With r2SCAN, we obtain for orthorhombic Al12Co10SrLi7 in Amm2 an atomic volume of 15.0 Å³/atom.

With r2SCAN+U, we obtain for monoclinic Fe7ZnSi4O16 in Pc an atomic volume of 11.0 Å³/atom.